DFT results

We ran r²SCAN with HSE06 band edges on the F_{O} defect in BaZn(CO₃)F₂ in #176 (optimal growth conditions for forming the defect) (remark: further charges may be stable) and found that its formation energy (EF = Eg/2) is 2.01 eV. When the (0001) surface of MoAl5 in P321 (ending in 3 Al over MoAl2, 3 Al and Al) is calculated with r2SCAN meta-GGA, the electron work function is 4.28 eV. We ran HSE06 hybrid DFT on the (102̄) facet of sodium hemiphosphate (Na(H₃PO₄)(H₂PO₄)) in #14 (H termination above H and O, from the bulk band edges) and found that its electron affinity (EA) is 1.53 eV. When cobalt diffusing interstitially in gallium(III) phosphide (GaP) (charge state 0, unpaired electrons: 1) is calculated with RPA+ on r²SCAN's orbitals (remark: The search reached its limit of time before it had tried every likely hop, so a lower path is likelier than usual), the migration energy Em for 3D transport is 0.20 eV. We ran r²SCAN+rVV10 with HSE06 band edges on Te on Cd's site in HgCd3Te4 in P-43m (remark: further charges may be stable) and found that its no. of unpaired e⁻ (charge +2) is 0.00, its no. of unpaired e⁻ (charge +1) is 1, its no. of unpaired e⁻ (charge 0) is 0.00 and its no. of unpaired e⁻ (charge -2) is 0.00. When CaYCuS₃ (010) in #63 (Ca termination above 2 S) is calculated with r2SCAN meta-GGA, the surface energy is 0.67 J/m². When the N_{O} defect in Rb₂Na₃ReO₆ in #12 (on the 8j site with fractional coordinates 0.22, 0.37, 0.7) is calculated with HSE06 hybrid DFT, the (-/0) acceptor level above the valence band is 2.13 eV and the (-/0) acceptor level below the conduction band is 1.41 eV. We ran r²SCAN with HSE06 band edges on the B_{N} defect in Sr₃BN₃ in #123 (2g site at (0, 0, 0.34)) (remark: further charges may be stable) and found that its ZPL (h⁺ capture at q = -2) is 0.84 eV, its E_rel (h⁺ capture at q = -2) is 0.44 eV, its mean phonon energy ħω for hole capture at q = -2 is 76 meV, its lower limit on the Huang–Rhys factor for hole capture by a center of charge -2 is 5.9 and its classical barrier for nonradiative hole capture in charge state -2 is 0.09 eV. When alpha-magnesium antimonide (0001) (Mg termination above Sb, from the bulk band edges) is calculated with HSE06 hybrid DFT, the E_vac − E_VBM is 3.56 eV. When Mg3Sb2 (P-3m1) is measured, the ionisation energy is 3.8 eV (photoemission threshold). When the (010) surface of VSiO3 in C2/c (ending in VO2 over VSi2O2) is calculated with r²SCAN+U, the surface energy is 1.35 J/m². When the Ge_{As} defect in K₃Ag₃As₂ in #166 is calculated with r²SCAN+rVV10 with HSE06 band edges, the (0/+) donor level above the valence band is 0.17 eV, the (0/+) donor level below the conduction band is 1.47 eV, the (-/0) acceptor level above the valence band is 0.78 eV and the (-/0) acceptor level below the conduction band is 0.85 eV. When the neutral Vac_{V} defect in V₅Si in #65 (lattice site 2a (0 0 0), μ_V at the V-rich limit) is calculated with r2SCAN meta-GGA, the energy of formation is 2.04 eV.